Computed values

Ge₂ZnO₃ (P4mm, #99); rev-vdW-DF2; density 4.789 g/cm³; mean distance to the nearest neighbour 2.041 Å; lattice constant a 3.730 Å; lattice constant c 12.89 Å; mean distance from the Ge site to its 4 nearest neighbours 2.108 Å
SrMgBr₄ (P4/mmm, #123); DFT-PBE; density 3.913 g/cm³; mean distance to the nearest neighbour 3.055 Å; lattice constant a 5.032 Å; lattice constant c 7.234 Å; mean distance from the Br site to its 9 nearest neighbours 3.335 Å
ordered Pt₂Si₀.₅Ge₀.₅ (P-6m2, #187); DFT-PBEsol; density 16.31 g/cm³; mean distance to the nearest neighbour 2.534 Å; lattice constant a 4.148 Å; lattice constant c 6.020 Å; mean distance from the Pt site to its first shell of neighbours 2.806 Å
YTe (P6₃/mmc, #194); DFT-PBE; density 6.052 g/cm³; mean distance to the nearest neighbour 3.103 Å; lattice constant a 4.244 Å; lattice constant c 7.618 Å; shortest distance from Y to another atom 3.103 Å
Nb₂CGa MAX phase; DFT (r2SCAN); density 7.690 g/cm³; mean distance to the nearest neighbour 2.345 Å; lattice constant a 3.138 Å; lattice constant c 13.55 Å; mean distance from the Ga site to its 12 nearest neighbours 2.980 Å [measured: density 7.73 g/cm³, a = 3.13, c = 13.56 Å]
ScNbPt₂ (Amm2, #38); DFT-PBEsol; density 13.02 g/cm³; mean distance to the nearest neighbour 2.691 Å; lattice constant a 4.534 Å; lattice constant b 2.897 Å; lattice constant c 10.25 Å; mean distance from the Nb site to its 9 nearest neighbours 2.803 Å
Pb2ZrHfO6 (Pmm2); DFT-PBEsol; density 9.074 g/cm³; mean distance to the nearest neighbour 2.130 Å; lattice constant a 4.109 Å; lattice constant b 8.221 Å; lattice constant c 4.226 Å; mean distance from the Hf site to its 5 nearest neighbours 2.053 Å
bcc Fe (Im-3m, #229); DFT-PBEsol; density 8.530 g/cm³; mean distance to the nearest neighbour 2.417 Å; lattice constant a 2.791 Å; mean distance from the Fe site to its 8 nearest neighbours 2.417 Å [measured: density 7.9 g/cm³ (α bcc), a = 2.86 Å]
PbVCO (P3m1, #156); rev-vdW-DF2; density 7.497 g/cm³; mean distance to the nearest neighbour 1.965 Å; lattice constant a 3.256 Å; lattice constant c 6.905 Å; mean distance from the V site to its 4 nearest neighbours 1.893 Å
cubic YH₃, (001) in-plane biaxial strain of -2.4%; DFT-PBEsol; density 4.625 g/cm³; mean distance to the nearest neighbour 2.207 Å; shortest distance from H to its first shell of neighbours 2.207 Å; longest distance from H to its first shell of neighbours 2.207 Å; strain normal to the (001) plane 4.425 % [measured: unstrained YH3 (hexagonal, P-3c1): density 3.946 g/cm³]
Mg2EuCu9 (P63/mmc); DFT (LDA); density 7.771 g/cm³; mean distance to the nearest neighbour 2.516 Å; lattice constant a 4.928 Å; lattice constant c 15.70 Å; mean distance from the Eu site to its 20 nearest neighbours 3.099 Å
LiInSe₂ (I4/mcm, #140); DFT (r2SCAN); density 4.846 g/cm³; mean distance to the nearest neighbour 2.766 Å; lattice constant a 7.532 Å; lattice constant c 6.758 Å; mean distance from the Li site to its 10 nearest neighbours 3.255 Å [measured: LiInSe2 (orthorhombic, Pna21): density 4.47 g/cm³]
NbZrSnS6 (P3m1); DFT-PBE; density 4.258 g/cm³; mean distance to the nearest neighbour 2.557 Å; lattice constant a 4.478 Å; lattice constant c 11.12 Å; mean distance from the Nb site to its 8 nearest neighbours 2.588 Å
Hf₃Si₃N₈ (R3, #146); DFT-PBEsol; density 7.511 g/cm³; mean distance to the nearest neighbour 1.811 Å; lattice constant a 9.153 Å; lattice constant c 6.689 Å; mean distance from the Hf site to its 4 nearest neighbours 2.093 Å
Bi₂S₂Te (I4₁md, #109); r2SCAN+D3(BJ); density 6.217 g/cm³; mean distance to the nearest neighbour 2.678 Å; lattice constant a 6.938 Å; lattice constant c 13.53 Å; mean distance from the Bi site to its 2 nearest neighbours 2.579 Å
rock-salt MgSe (Fm-3m); DFT-PBE; density 4.113 g/cm³; mean distance to the nearest neighbour 2.752 Å; lattice constant a 5.504 Å; mean distance from the Mg site to its 6 nearest neighbours 2.752 Å [measured: density 4.2 g/cm³ (rock salt), a = 5.45 Å (rock-salt, 298 K)]